DFT results

Q: What does RPBE//r²SCAN+rVV10 give for the reaction HfCl4 → HfCl3* + Cl* on bare W(110) surface (A = 1.13 nm² per cell) (remark: not checked against measurements; other bonds change too)?
A: The E(adsorbed products) − E(separated reactants) is -0.66 eV.

Task: estimate the ωB97M-V//PBE0-D3(BJ) result for the gas-phase reaction MoCl4(PMe3)2 + H2 → MoHCl3(PMe3)2 + HCl (remark: not checked against measurements; oxidative addition wasn't searched).
Answer: one-step barrier height in enthalpy at 298 K with respect to the free reactants 99.4 kJ/mol, Gibbs free energy of activation at 298 K and 1 bar (one step, relative to separated reactants) 136 kJ/mol, Gibbs free energy of activation at 500 K and 1 bar (one step, relative to separated reactants) 161 kJ/mol and Gibbs free energy of activation at 700 K and 1 bar (one step, relative to separated reactants) 187 kJ/mol

Task: estimate the LDA on r²SCAN+rVV10 geometries result for a Pca2_1 ZrO2 (011) slab in vacuum (8 cation layers) (polar c axis, coverage of 1 NH3 per 38 Å² on each face) (remark: not checked against measurements; includes the effect of the field from its faces' net charge; it may have no barrier to the lower form; rough, as the bare film leaves this phase; only metastable).
Answer: energy of adsorption on the initially bare film, per NH3 (negative when energetically favoured) -0.587 eV

Task: estimate the ωB97M-V//r²SCAN+rVV10 result for the etch reaction InF3(s) + CH4(g) → InF2(CH3)(g) + HF(g) of bulk solid InF3 in R-3c (remark: only r2SCAN+rVV10 has a lab check's verdict).
Answer: overall ΔE per removed atom 3.85 eV

Q: What does scalar-relativistic r²SCAN give for an isolated pair of neutral H and I atoms (lowest electronic state found)?
A: The E_HOMO at R = 0.6 Å is -7.91 eV, the E_HOMO at R = 0.7 Å is -7.70 eV, the E_HOMO at R = 0.8 Å is -7.53 eV, the E_HOMO at R = 0.9 Å is -7.41 eV, the E_HOMO at R = 1 Å is -7.33 eV and the E_HOMO at R = 1.1 Å is -7.27 eV.

Task: estimate the rev-vdW-DF2 result for Cu(cyclo[CCH2CH2CHCHCH2CH2CH])(hfac) adsorbed on Al-terminated θ-CuAl2(001) (hfac: hexafluoroacetylacetonate) (remark: the surface itself rearranges).
Answer: shortest Cu-Al distance (adsorbate Cu, surface Al) 2.45 Å, shortest C-Al distance (adsorbate C, surface Al) 2.02 Å, shortest O-Al distance (adsorbate O, surface Al) 1.87 Å, longest copper-carbon bond length in the adsorbate 2.28 Å, longest intra-adsorbate C-C bond length 1.55 Å and longest oxygen-carbon bond length in the adsorbate 1.47 Å

Q: What does rev-vdW-DF2//r²SCAN+rVV10 give for the reaction SbCl3(g) → SbCl2* + Cl* (dissociative adsorption) at the two atoms of one dimer (bare Si and bare Si) on otherwise chlorine-covered silicon (001)-(2×1) surface (A = 2.36 nm² per surface cell) (remark: not checked against measurements)?
A: The adsorption energy before reaction (negative if bound) is -0.40 eV and the ΔE_rxn from the separated reactants to the product is -2.36 eV.

Task: estimate the HSE06 ΔSCF on r²SCAN geometries result for an O atom (neighbours Ga at 1.85 Å (which has 4 O), Ga at 1.87 Å (3 O), Zn at 2.03 Å (4 O); 2.32 Å from the defect) at an O vacancy holding one H (charge -1; as H on metal; the missing O was bonded to 1 In, 1 Ga and 2 Zn; nearest metals Zn at 1.9 Å, Zn at 2.1 Å, In at 2.7 Å, Ga at 2.7 Å and Zn at 3.1 Å) in amorphous InGaZnO4 (a-InGaZnO4) (remark: not checked against measurements; a learned potential made the glass; metals trap two of the electrons, and in HSE06 such forms are almost never as stable as charge +1; without the cell's charged background, about 0.2 eV higher per unit of positive charge).
Answer: XPS chemical shift ΔEb of the O 1s level relative to its mean in the defect-free film -0.24 eV

Task: estimate the rev-vdW-DF2 result for the band of the rock of CH3 bonded to N (mixed with the antisymmetric deformation of CH3 bonded to N; the 2nd highest in wavenumber of 5 such; one mode per cell) at the reacting site after the step O-H* + SiMe2(NMe2)2 → O-SiMe(NMe2)2* + CH4 on (101)-oriented alpha-cristobalite SiO2 with 4.9 Q3 Si-OH surface sites per nm² (in-plane cell area of 1.6 nm²) (remark: such values missed their lab check in r2SCAN+rVV10; the product may have lower forms).
Answer: harm. freq. 1252 cm⁻¹

Task: estimate the r²SCAN result for a complex of Hf substituting for Si and Mg substituting for Si in beta-silicon nitride (charge -2, C1 but nearly Cs symmetry, local vibrational mode: the 4th highest of 4, mostly of atoms other than the defect's Mg, in a phonon gap) (remark: its lab check passed, but had no case like this; may lie within the host's longitudinal optical band).
Answer: change in harmonic vibrational wavenumber when magnesium-26 replaces magnesium-24 in the defect center -1.4 cm⁻¹ and ν_harm(¹⁵N) − ν_harm(¹⁴N) for substitution of one N at a distance of 1.93 Å from the defect Mg -16.6 cm⁻¹

Q: What does transition-state theory on HSE06-D3(BJ)//r²SCAN+rVV10 give for the reaction O-H* + MoO2Cl2 → O-MoO2Cl* + HCl at a full inhibitor layer of 1,2,4-triazole (bound by triazole + OH* → C2H2N3* + H2O; 2.7 per nm²), less one molecule per cell, on amorphous Al2O3 with 7.2 OH per nm² (1.11 nm² cell, gas at 10 Pa) (remark: not checked against measurements; one patch of a glass that a learned potential made; the slab has a lower form; with estimated vibrations)?
A: The Arrhenius activation energy Ea with the adsorbed state as initial state, T = 400 °C is 0.71 eV, the log10 of the first-order rate constant for reaction of the adsorbed species, in s⁻¹, at 400 °C is 7.9 and the lg of the reactive collision probability at the surface at 400 °C is 0.0.

Q: What does rev-vdW-DF2 on r²SCAN+rVV10 geometries give for one Ti atom on free-standing monolayer 1H-MoSe2 with a vacancy of one Mo and all its six Se neighbours (remark: not checked against measurements; may not be converged; the empty opening is metastable; a trap on the path costs more to leave; leaving the opening costs more)?
A: The barrier to cross the sheet from its landing position is 0.36 eV.

Task: estimate the r²SCAN+rVV10 result for a full inhibitor layer of acetic acid (bound by AcOH → C2H3O2* + H*) on pristine C54-TiSi2(001) (1.57 nm² supercell, coverage of 3.2 molecules/nm²) (remark: this method missed its lab check on layers' densities and losses; the slab has a lower form).
Answer: mean reaction energy per molecule -2.40 eV and ΔE_rxn for re-adsorbing the most weakly bound molecule -2.40 eV

Task: estimate the r²SCAN result for a Zn atom (neighbours O at 1.91, 1.96, 2.06 and 2.07 Å; nearest metal Zn at 2.64 Å; 4.39 Å from the defect) at an O vacancy holding one H (charge 0; as H on metal; the missing O was bonded to 2 Ga and 2 Zn; nearest metals Ga at 1.6 Å, Ga at 1.7 Å, Zn at 2.1 Å, Zn at 2.4 Å and Zn at 2.9 Å) in a-Ga-Zn-O (cation ratio Ga:Zn = 1:1) (remark: not checked against measurements; a learned potential made the glass; the isotropic part lacks core polarization; this form is never the stable one in HSE06).
Answer: ⁶⁷Zn isotropic hf coupling 31.0 MHz, principal value of A(⁶⁷Zn) with the smallest magnitude 30.1 MHz, intermediate-magnitude principal value of the ⁶⁷Zn hyperfine tensor 30.3 MHz and ⁶⁷Zn hyperfine coupling Azz (largest-magnitude principal value) 32.7 MHz

Task: estimate the r²SCAN result for an O atom (bonded to 3 In and 1 Ga; 2.78 Å from the defect) at an O vacancy holding one H (charge +1; as H on metal; the missing O was bonded to 3 In and 1 Ga; nearest metals Ga at 1.7 Å, In at 2.2 Å, In at 2.5 Å, Ga at 3.3 Å and In at 3.4 Å) in a-In-Ga-O (cation ratio In:Ga = 3:1) (remark: such values missed their lab check; a learned potential made the glass).
Answer: ¹⁷O quadrupolar coupling constant C_Q 3.62 MHz and asymmetry parameter η of the electric field gradient tensor 0.16

Task: estimate the rev-vdW-DF2 result for HCl adsorbate on a clean TaC(100) substrate (coverage 0.78 per nm², reacted: split into Cl (on Ta) and H (on Ta), 1 Cl-H bond opened) (remark: the same calculation in r2SCAN+rVV10 missed its lab check; other products may be lower).
Answer: reactive chemisorption energy, gas-phase reference (negative = exothermic) -1.58 eV